## Si(100)(2×1) with two F atoms per dimer (one on each Si), etch step (*Si)2(*SiF)SiF + H2O(g) + H2O(g) → (*Si)2(*SiF)Si(OH) + HF(g) + H2O(g) (H2O replacing F, with a second H2O as the proton's relay), 1.18 nm² supercell
r2SCAN+rVV10 results
remark: this method missed its lab check on barriers; the saddle covers only part of the step
energy barrier from the adsorbed reactants to the transition state: 0.38 eV
transition-state energy relative to the separated reactants: -0.82 eV
Ea,rev (from adsorbed products): 0.14 eV
overall reaction barrier, taken as the greatest climb from any state to a later one on the energy profile including desorption: 1.48 eV